Calculated properties

| Compound | Symmetry | Case | Method | Remark | Result |
|---|---|---|---|---|---|
| tausonite (strontium titanate) | - | under uniaxial strain of +1.6% in the [110] direction, other dimensions fixed | PET-MAD-S 1.6 (machine-learned potential) | - | strain energy 3.004 meV per atom; uniaxial stress (+ tensile, − compressive) 4.981 GPa |
| LiZr2NiIn | Cmmm | +0.5% biaxial strain in the (001) plane | MACE-MPA-0 (machine-learned potential) | - | strain energy 0.183 meV per atom; average in-plane stress (tensile positive) 0.325 GPa |
| SnSi5Ge6 | P3m1, no. 156 | +3% (0001) biaxial strain | GFN1-xTB (tight binding) | - | strain energy 17.82 meV per atom; average in-plane stress (tensile positive) 3.718 GPa |
| ZnPbSe2 | R-3m, no. 166 | -1.2% (0001) biaxial strain | PBEsol | - | strain energy 2.004 meV per atom; average in-plane stress (tensile positive) -1.162 GPa |
| GaScYN3 | Cm, no. 8 | -2% (001) biaxial strain | PET-OMAD-S (machine-learned potential) | - | strain energy 11.28 meV per atom; average in-plane stress (tensile positive) -7.864 GPa |
| La2Sb | I4/mmm, no. 139 | +2% (001) biaxial strain | PET-OMat-S (machine-learned potential) | - | strain energy 6.048 meV per atom; average in-plane stress (tensile positive) 1.421 GPa |
| BeGeCTe | I212121, no. 24 | [100] axis strained uniaxially by -1.6% | r²SCAN | - | strain energy 1.426 meV per atom; uniaxial stress (+ tensile, − compressive) -1.590 GPa |
| CuLaBaBO5 | P4bm, no. 100 | +4.5% shear deformation between [001] and [100] | PET-OMat-S (machine-learned potential) | - | strain energy 3.308 meV per atom; σ_shear 1.755 GPa |
| Ga3AsSb2 | I-4m2, no. 119 | [001] axis strained uniaxially by -2.4% | r²SCAN | - | strain energy 3.450 meV per atom; uniaxial stress (+ tensile, − compressive) -1.609 GPa |
| Ta2AgLaO7 | I-4m2, no. 119 | under uniaxial strain of -3% in the [110] direction, other dimensions fixed | PET-OMat-S (machine-learned potential) | - | strain energy 8.953 meV per atom; uniaxial stress (+ tensile, − compressive) -6.470 GPa |
| FeTiO4 | C222, no. 21 | [110] axis strained uniaxially by +0.75% | PET-OMat-S (machine-learned potential) | - | strain energy 0.279 meV per atom; uniaxial stress (+ tensile, − compressive) 1.008 GPa |
| GaIn2Se2S | - | 2D slab, εxx = +1.5%, other strain components zero, x ∥ shortest lattice vector | CHGNet 0.3.0 (machine-learned potential) | - | strain energy 0.485 meV per atom; 2D uniaxial stress σ (positive in tension) 0.229 N/m |
| Ni2PClBr2 | - | 2D slab, +3% in-plane uniaxial strain perpendicular to the shortest lattice vector, other dimensions fixed | RPBE | doubtful | strain energy 3.129 meV per atom |
| Al2InP3 | Cmc21, no. 36 | -2.25% (001) biaxial strain, out-of-plane dimension fixed | CHGNet 0.3.0 (machine-learned potential) | - | strain energy 10.69 meV per atom; average in-plane stress (tensile positive) -3.610 GPa |
| Zr2PbBaO6 | Pmm2, no. 25 | -3% (010) biaxial strain | PET-OMat-S+D3(BJ) (machine-learned potential) | - | strain energy 26.04 meV per atom; average in-plane stress (tensile positive) -10.14 GPa |
| B1 lithium chloride | - | +4.5% (110) biaxial strain | PBE+D4 | - | strain energy 15.19 meV per atom; average in-plane stress (tensile positive) 3.021 GPa |